At the DFT (r2SCAN) level, Ti2MnNiRh2Al2 in P-4m2 shows a mean imaginary part of the interband dielectric function from 800 to 2500 nm of 24.
According to DFT (r2SCAN), orthorhombic LuPtGe in Pnma has a mean imaginary part of the interband dielectric function from 800 to 2500 nm of 20.
At the DFT (r2SCAN) level, Sc4SiPSe2 in P2/m shows a mean imaginary part of the interband dielectric function from 800 to 2500 nm of 5.4.
At the DFT (r2SCAN) level, hexagonal HfNi6Ge4 in P-6m2 shows a mean imaginary part of the interband dielectric function from 800 to 2500 nm of 35.